Task: estimate the r2SCAN result for GaAuPd₂O₅ in #11.
Answer: atomic volume 12.3 Å^3/atom

Task: estimate the r2SCAN result for GaNb₆Ca in #139.
Answer: formation energy from the elements -0.09 eV per atom

Task: estimate the r2SCAN result for ZrSc₃N in #164.
Answer: atomic volume 19.1 Å^3/atom

Q: What does AFQMC on cohesion (against r2SCAN) give for InGeSbO₆ in #149?
A: The ΔE_coh (AFQMC − DFT) is 0.01 eV per atom.

Task: estimate the r2SCAN with spin-orbit coupling result for BiAuRb₂ in #63.
Answer: VB-edge spin splitting Δ_v from r2SCAN 0.000 meV, linear spin-splitting coefficient at the valence band maximum (r2SCAN) 0.00 eV Å, Rashba character of the spin texture around the valence band maximum in r²SCAN 0.00 %, r2SCAN spin splitting at the conduction band minimum 0.000 meV and CBM k-linear spin-splitting strength (r2SCAN+SOC) 0.00 eV Å

Task: estimate the r2SCAN result for ordered K₀.₅Na₀.₅Ba₀.₅Sr₀.₅Ir₃Ge₃ in #25.
Answer: magnetic moment per atom 0.00 μB per atom

Q: What does r2SCAN give for Fe₂ZnS₄ in #121?
A: The calculated VBM–CBM gap is 1.06 eV.

Task: estimate the r2SCAN+rVV10 result for Mg₃O₂S in #143.
Answer: formation energy from the elements -2.47 eV per atom